Compound; Space group; Theory; Result
La3Ir7Ge2; R-3m; r2SCAN; product of resistivity and electron mean free path along the least favourable axis 22.4 ×10⁻¹⁶ Ω m²
tetragonal PdRh2Si; P4/mmm; r2SCAN; theoretical VBM–CBM gap 0.00 eV
monoclinic Y5CTe5; C2/m; r2SCAN+rVV10; "Y 4d projected DOS at the Fermi level (states/eV per Y atom) 0.50; C 2p projected DOS at the Fermi level (states/eV per C atom) 0.042; Te 5s projected DOS at the Fermi level (states/eV per Te atom) 0.002; Te 5p projected DOS at the Fermi level (states/eV per Te atom) 0.043"
triclinic Pb3Si2B6O16; P-1; r2SCAN shifted to the HSE06 gap with spin–orbit coupling; "long-wavelength refractive index 1.89; clamped-ion dielectric permittivity ε(∞) 3.57; 589 nm refractive index 1.93; long-wavelength birefringence 0.033; birefringence at 589 nm 0.035; Abbe number Vd 35"
rhombohedral Bi2Sn2Ca; R-3m; r2SCAN+rVV10; "shortest Sn–Bi bond length 3.03 angstrom; shortest Ca–Bi bond length 3.26 angstrom"
rhombohedral Zn3Rh4V; R-3m; r2SCAN; "shear modulus 82.8 GPa; modulus of elasticity 220 GPa; Poisson's coefficient ν 0.33; theoretical density 10.3 g/cm^3; bulk modulus (K) 212 GPa; Ranganathan–Ostoja-Starzewski anisotropy index 0.53"
Heusler MnRu2Si; Fm-3m; r2SCAN; "average Bader charge of Ru -0.65 e; average Bader charge of Mn 0.82 e; average Bader charge of Si 0.48 e"
Sr21Co14O43; P-1; r2SCAN+U; "energy above the hull (EAH) 11 meV/atom; theoretical density 5.28 g/cm^3"
HgZnTe2; Pna21; r2SCAN+rVV10; electron effective mass 0.06 m₀
trigonal PuBaCsBr6; P-31c; r2SCAN+U; "average Bader volume per Cs atom 41.5 Å3; average Bader volume per Ba atom 29.2 Å3; average Bader volume per Pu atom 21.6 Å3; average Bader volume per Br atom 45.3 Å3"
monoclinic C7H11CuI2N2; C2/m; r2SCAN+rVV10; b-axis hole effective mass 18 m₀
HgNpS2; P-3m1; r2SCAN+rVV10 shifted to the HSE06 gap; "long-wavelength refractive index 2.90; clamped-ion dielectric permittivity ε(∞) 8.40; 589 nm refractive index 2.94; long-wavelength birefringence 0.256; birefringence at 589 nm 1.182; optical absorption edge at 1 μm⁻¹ (direct transitions only) 1.31 eV"
triclinic Cs3B3Se10; P-1; r2SCAN with spin–orbit coupling; "spin splitting of the valence band 0.00 meV; k-linear spin-splitting coefficient of the valence band 0.00 eV Å; spin splitting of the conduction band 0.00 meV; spin-splitting coefficient αCB 0.00 eV Å"
monoclinic AgCu7; C2/m; r2SCAN; "ħω_p 8.46 eV; root-mean-square Fermi velocity 10.9 ×10⁵ m/s; electrical resistivity times electron MFP 7.68 ×10⁻¹⁶ Ω m²; minimum plasma frequency 8.15 eV; plasma frequency along the direction where it is highest 8.72 eV; electrical resistivity times electron mean free path (ρ·λ) for transport along the best axis 7.25 ×10⁻¹⁶ Ω m²"
monoclinic Zn2MgCs2Se4; C2/m; r2SCAN+rVV10; "n-type DOS effective mass 0.23 m₀; CB effective density of states at 300 K 2.8e+18 cm⁻³; energy separation between the two lowest conduction bands 0.30 eV; mh* 1.1 m₀; effective hole mass for density of states calculations 2.7 m₀; effective DOS Nv (T = 300 K) 1.1e+20 cm⁻³"
monoclinic Al2Sr3P4; C2/c; r2SCAN with spin–orbit coupling; "spin splitting of the valence band 0.00 meV; k-linear spin-splitting coefficient of the valence band 0.00 eV Å; spin splitting of the conduction band 0.00 meV; spin-splitting coefficient αCB 0.00 eV Å"